DFT results

Calculations on LiNb<sub>13</sub>O<sub>33</sub> (C2/m, No. 12) (+0.75% shear deformation between [100] and [010]) with DFT-HSE06 yield a τ<sub>shear</sub> of 0.123 GPa.
Calculations on high-temperature tetragonal La<sub>2</sub>NiO<sub>4</sub> (+5.4% shear deformation between [100] and [001]) with BEEF-vdW (remark: not the ground state; doubtful) yield a τ<sub>shear</sub> of 3.176 GPa.
Calculations on Ga2NSb (P3m1) (+4.5% shear strain between [1-100] and [0001]) with DFT (LDA) yield a τ<sub>shear</sub> of 0.818 GPa.
With DFT-r2SCAN, we obtain for alpha-chromium (+4.5% shear deformation between [001] and [110]) (remark: doubtful) a τ<sub>shear</sub> of 4.541 GPa.